rev-vdW-DF2//r2SCAN+rVV10 predicts that the reaction Ru(acac)2(CO)2 → Ru(acac)(CO)2* + acac* (Ru(acac)2(CO)2 = bis(acetylacetonato)dicarbonylruthenium) on bare Ru(0001) (1.57 nm² cell) (remark: r2SCAN+rVV10 missed its lab check on barriers; a higher saddle may lie on the way; crowded by its periodic images) has a transition-state energy (relative to the separated reactants) of -2.72 eV.

r2SCAN on r2SCAN+rVV10 geometries predicts that the reaction Zr-O + H2 → Zr-H + H-O of one molecule with one Zr-O bond in ZrO2 (amorphous) (for one representative 2.13 Å Zr–O bond, attacked Zr coordinated by 6 O, leaving O by 3 Zr, at 110° and 143° to the breaking bond) (remark: barely checked against measurements; a learned potential made the glass; other bonds change too; probably about 0.2 eV too low, to judge by coupled cluster on molecules; the search is unsure in glasses with a metal; the attacked bond doesn't fully break) has a transition-state energy (relative to the free gas and the empty glass) of 2.31 eV and an activation barrier (from the molecule's lowest state beside the bond) of 0.70 eV.

optB88-vdW//r2SCAN+rVV10 predicts that the reaction [CH3O3S]* + Mo(CO)6 → [CH3O3S]Mo(CO)5* + CO at a full inhibitor layer of methanesulfonic acid (bound by MeSO3H + OH* → CH3SO3* + H2O; 3.4 per nm²), less one molecule per cell, on a-SiO2 slab with 4.1 surface OH per nm² (1.45 nm² of surface per supercell) (remark: not checked against measurements; one patch of a glass that a learned potential made; the slab has a lower form) has a transition-state energy (relative to the separated reactants) of 0.53 eV, an activation barrier (from the adsorbed state) of 1.64 eV, a reaction energy (from the separated reactants to the adsorbed products) of 0.16 eV and a reaction energy (from the separated reactants to the separated products) of 0.38 eV.

rev-vdW-DF2 on r2SCAN+rVV10 geometries predicts that the reaction Zn-O + H2O → Zn-OH + H-O of one molecule with one Zn-O bond in Zn2SiO4 (amorphous) (single 1.93 Å bond chosen for low E_TS, 4 O around the attacked Zn, 1 Si and 2 Zn around the leaving O, whose other bonds make 107° and 117° with this one) (remark: barely checked against measurements; a learned potential made the glass; other bonds change too; probably about 0.2 eV too low, to judge by coupled cluster on molecules; the search is unsure in glasses with a metal; the attacked bond doesn't fully break) has a transition-state energy (relative to the free gas and the empty glass) of -0.53 eV.

optB88-vdW//r2SCAN+rVV10 predicts that the reaction N-H* + Ru(EtCp)2 → N-Ru(EtCp)* + EtCpH (Ru(EtCp)2 = bis(ethylcyclopentadienyl)ruthenium) at a full inhibitor layer of acetic acid (bound by AcOH + NH2* → C2H3O2* + NH3; 4.3 per nm²) on amorphous Si3N4 film surface with NH2 and NH site densities of 4.3 and 4.3 nm⁻², respectively (1.16 nm² of surface per supercell) (remark: not checked against measurements; a spectator ligand has slipped on or left its metal; its edge-sharing tetrahedra may be unusually reactive; one patch of a glass that a learned potential made; the slab has a lower form) has a transition-state energy (relative to the separated reactants) of 1.84 eV, an activation barrier (from the adsorbed state) of 2.89 eV and a shift of the transition-state energy by the inhibitor (inhibited less uninhibited surface, each at its best site) of 0.55 eV.

rev-vdW-DF2//r2SCAN+rVV10 gives the reaction Mo(cht)(CO)3 → C10H7MoO3* + H* (by C-H scission, with the H going to the surface's N; Mo(cht)(CO)3 = tricarbonyl(cycloheptatriene)molybdenum) on bare (100) face of TiN (1.16 nm² of surface per supercell) (remark: r2SCAN+rVV10 missed its lab check on barriers) a transition-state energy (relative to the separated reactants) of -0.06 eV.

r2SCAN+rVV10 predicts that the reaction [C2H6N]* + AlMe2(OiPr) → Me* + [C2H6N]AlMe(OiPr) (AlMe2(OiPr) = isopropoxodimethylaluminium) at a full inhibitor layer of bis(dimethylamino)dimethylsilane (bound by SiMe2(NMe2)2 → SiC4H12N* + C2H6N*; 1.3 per nm²) on bare W(110) (1.48 nm² cell) (remark: not checked against measurements; the top may be a constrained point on the way into the layer) has a transition-state energy (relative to the separated reactants) of 0.61 eV.

rev-vdW-DF2//r2SCAN+rVV10 gives the reaction O-[C3H9Si]* + MoCl5 → O-MoCl4* + [C3H9Si]Cl at a full inhibitor layer of (dimethylamino)trimethylsilane (bound by SiMe3(NMe2) + H* → SiC3H9* + C2H7N; 2.5 per nm²) on a-HfO2 slab with 6.7 surface OH per nm² (1.19 nm² of surface per supercell) (remark: not checked against measurements; an unconfirmed saddle; one patch of a glass that a learned potential made; other bonds change too) a transition-state energy (relative to the separated reactants) of 0.84 eV and an activation barrier (from the adsorbed state) of 1.45 eV.

rev-vdW-DF2//r2SCAN+rVV10 predicts that the reaction MoCl5 → MoCl4* + Cl* at a full inhibitor layer of trimethylamine (bound by NMe3 → C3H8N* + ½ H2; 3.3 per nm²) on bare Mo(110) surface (1.54 nm² of surface per supercell) (remark: not checked against measurements; the inhibitors move aside, over an unknown barrier) has a transition-state energy (relative to the separated reactants) of -3.95 eV, an activation barrier (from the adsorbed state) of 0.04 eV and a reaction energy (from the separated reactants to the adsorbed products) of -4.18 eV.

r2SCAN+rVV10 predicts that the reaction [C6H6N]* + Mo(NtBu)2(NMe2)2 → NMe2* + [C6H6N]Mo(NtBu)2(NMe2) (Mo(NtBu)2(NMe2)2 = bis(tert-butylimido)bis(dimethylamido)molybdenum) at a full inhibitor layer of aniline (bound by aniline + OH* → C6H6N* + H2O; 4.5 per nm²) on a-Al2O3 slab with 7.2 surface OH per nm² (1.11 nm² of surface per supercell) (remark: not checked against measurements; a higher saddle may lie on the way; a surface atom is drawn up, over an unknown barrier; an inhibitor lifts off the surface, over an unknown barrier; from a constrained structure, not a true saddle; includes a rearrangement of the surface; one patch of a glass that a learned potential made; the slab has a lower form; the top may be a constrained point on the way into the layer) has a transition-state energy (relative to the separated reactants) of 2.59 eV.

r2SCAN+rVV10 gives the reaction P-O + H2O → P-OH + H-O of one molecule with one P-O bond in BPSG (Si28B6P4O75 model, Si:B:P = 14:3:2) (one typical scissile bond of 1.57 Å, first coordination shell of the attacked P: 4 O, of the leaving O: 1 P and 1 Si subtending 127°) (remark: barely checked against measurements; the glass is a bond-switching model; other bonds change too; probably about 0.2 eV too low, to judge by coupled cluster on molecules; the highest of 3 saddles; the H passes by way of another atom; a higher saddle may lie on the way) a transition-state energy (relative to the free gas and the empty glass) of 1.21 eV.

PBE0-D3(BJ) on r2SCAN+rVV10 geometries predicts that the reaction Si-CH3 + CH3OH → Si-OCH3 + CH4 of one molecule with one Si-CH3 bond in OSG (SiCOH) with two methyl groups per three Si atoms (modeled as Si27C18O45H54) (minimum from a search over such bonds) (remark: barely checked against measurements; the glass is a bond-switching model; probably about 0.2 eV too low, to judge by coupled cluster on molecules) has a transition-state energy (relative to the free gas and the empty glass) of 1.50 eV.